Computed values

C49 titanium disilicide (#63), T/K = 600
functional: r2SCAN
median speed of heat-carrying phonons along the highest-κ direction: 2.8 km s⁻¹
τ_median of heat carriers along the axis of largest κ: 3.9 ps

CrSnO4 (#12), T/K = 600
functional: r2SCAN+U
κ-weighted median phonon group velocity for transport along the least conductive direction: 3.0 km s⁻¹
median lifetime of phonons carrying heat along the worst-conducting direction: 4.9 ps

Ag2BiAlS4 (Pmn21), at 300 K
functional: r2SCAN
κ-weighted median phonon group velocity for transport along the least conductive direction: 0.99 km s⁻¹
median lifetime of phonons carrying heat along the worst-conducting direction: 13 ps

SrLa2O4 (#62), T/K = 300
functional: r2SCAN
median speed of heat-carrying phonons along the highest-κ direction: 1.7 km s⁻¹
τ_median of heat carriers along the axis of largest κ: 1.7 ps

CaHI (calcium hydride iodide) (#129), T/K = 300
functional: r2SCAN+rVV10
κ-weighted median phonon group velocity for transport along the least conductive direction: 0.95 km s⁻¹
median lifetime of phonons carrying heat along the worst-conducting direction: 23 ps

InAl11O17 (#194), T/K = 300
functional: r2SCAN
κ-weighted median phonon group velocity for transport along the least conductive direction: 2.4 km s⁻¹
median lifetime of phonons carrying heat along the worst-conducting direction: 4.7 ps

MgNb2S4 (#58), T/K = 300
functional: r2SCAN
κ-weighted median phonon group velocity for transport along the least conductive direction: 2.1 km s⁻¹
median lifetime of phonons carrying heat along the worst-conducting direction: 20 ps

BaMg2(AsO4)2 (R-3), at 600 K
functional: r2SCAN
κ-weighted median phonon group velocity for transport along the least conductive direction: 1.5 km s⁻¹
median lifetime of phonons carrying heat along the worst-conducting direction: 4.6 ps

Tl2CdGeTe4 (#121), T/K = 300
functional: r2SCAN+rVV10
median speed of heat-carrying phonons along the highest-κ direction: 0.99 km s⁻¹
τ_median of heat carriers along the axis of largest κ: 2.1 ps

LaZnSbO (#129), T/K = 300
functional: r2SCAN
κ-weighted median phonon group velocity for transport along the least conductive direction: 1.3 km s⁻¹
median lifetime of phonons carrying heat along the worst-conducting direction: 19 ps

BiTeSe (#12), T/K = 600
functional: r2SCAN+rVV10
κ-weighted median phonon group velocity for transport along the least conductive direction: 1.1 km s⁻¹
median lifetime of phonons carrying heat along the worst-conducting direction: 8.8 ps

shirokshinite (KNaMg2Si4O10F2), T/K = 300
functional: r2SCAN
median speed of heat-carrying phonons along the highest-κ direction: 3.5 km s⁻¹
τ_median of heat carriers along the axis of largest κ: 2.2 ps

Cs2CaH4 (I4/mmm), at 300 K
functional: r2SCAN
κ-weighted median phonon group velocity for transport along the least conductive direction: 1.1 km s⁻¹
median lifetime of phonons carrying heat along the worst-conducting direction: 40 ps

MnTa2S6 (#12), T/K = 600
functional: r2SCAN+rVV10
κ-weighted median phonon group velocity for transport along the least conductive direction: 1.2 km s⁻¹
median lifetime of phonons carrying heat along the worst-conducting direction: 38 ps

LaCuHf2N4 (Cmcm), at 300 K
functional: r2SCAN
median speed of heat-carrying phonons along the highest-κ direction: 2.0 km s⁻¹
τ_median of heat carriers along the axis of largest κ: 4.7 ps

AuAsO2 (C2), at 300 K
functional: r2SCAN+rVV10
κ-weighted median phonon group velocity for transport along the least conductive direction: 0.97 km s⁻¹
median lifetime of phonons carrying heat along the worst-conducting direction: 12 ps

AgScTe2O8 (Cmmm), at 600 K
functional: r2SCAN
κ-weighted median phonon group velocity for transport along the least conductive direction: 2.0 km s⁻¹
median lifetime of phonons carrying heat along the worst-conducting direction: 2.0 ps

AuInS2 (#194), T/K = 600
functional: r2SCAN
median speed of heat-carrying phonons along the highest-κ direction: 2.2 km s⁻¹
τ_median of heat carriers along the axis of largest κ: 13 ps

gamma-CuMoO4 (P-1), at 300 K
functional: r2SCAN
κ-weighted median phonon group velocity for transport along the least conductive direction: 1.7 km s⁻¹
median lifetime of phonons carrying heat along the worst-conducting direction: 8.4 ps

LiBeN (#14), T/K = 300
functional: r2SCAN
median speed of heat-carrying phonons along the highest-κ direction: 5.0 km s⁻¹
τ_median of heat carriers along the axis of largest κ: 3.9 ps

Sr3Cu2Zn2As4 (#164), T/K = 300
functional: r2SCAN
κ-weighted median phonon group velocity for transport along the least conductive direction: 1.8 km s⁻¹
median lifetime of phonons carrying heat along the worst-conducting direction: 27 ps

MnPSe3 (C2/m), at 300 K
functional: r2SCAN+rVV10
κ-weighted median phonon group velocity for transport along the least conductive direction: 1.6 km s⁻¹
median lifetime of phonons carrying heat along the worst-conducting direction: 53 ps

ScOI (scandium oxyiodide) (#12), T/K = 300
functional: r2SCAN+rVV10
median speed of heat-carrying phonons along the highest-κ direction: 2.0 km s⁻¹
τ_median of heat carriers along the axis of largest κ: 5.3 ps

ThTe2I2 (#12), T/K = 600
functional: r2SCAN+rVV10
κ-weighted median phonon group velocity for transport along the least conductive direction: 0.78 km s⁻¹
median lifetime of phonons carrying heat along the worst-conducting direction: 13 ps

Gd2GeCl2 (#164), T/K = 300
functional: r2SCAN+rVV10
median speed of heat-carrying phonons along the highest-κ direction: 1.7 km s⁻¹
τ_median of heat carriers along the axis of largest κ: 17 ps

BaRuSbO6 (#149), T/K = 300
functional: r2SCAN
κ-weighted median phonon group velocity for transport along the least conductive direction: 1.5 km s⁻¹
median lifetime of phonons carrying heat along the worst-conducting direction: 13 ps

KLuO2 (#166), T/K = 600
functional: r2SCAN
κ-weighted median phonon group velocity for transport along the least conductive direction: 2.2 km s⁻¹
median lifetime of phonons carrying heat along the worst-conducting direction: 6.9 ps

Y3InS6 (#58), T/K = 300
functional: r2SCAN
median speed of heat-carrying phonons along the highest-κ direction: 1.8 km s⁻¹
τ_median of heat carriers along the axis of largest κ: 2.9 ps

orthorhombic Li2NiO2, T/K = 300
functional: r2SCAN+U
κ-weighted median phonon group velocity for transport along the least conductive direction: 2.6 km s⁻¹
median lifetime of phonons carrying heat along the worst-conducting direction: 16 ps

Ge8Se7S (P-1), at 300 K
functional: r2SCAN+rVV10
median speed of heat-carrying phonons along the highest-κ direction: 1.5 km s⁻¹
τ_median of heat carriers along the axis of largest κ: 18 ps

HfP2S6 (#146), T/K = 600
functional: r2SCAN+rVV10
median speed of heat-carrying phonons along the highest-κ direction: 2.1 km s⁻¹
τ_median of heat carriers along the axis of largest κ: 11 ps

W3MoSe2S6 (#156), T/K = 600
functional: r2SCAN+rVV10
median speed of heat-carrying phonons along the highest-κ direction: 2.5 km s⁻¹
τ_median of heat carriers along the axis of largest κ: 28 ps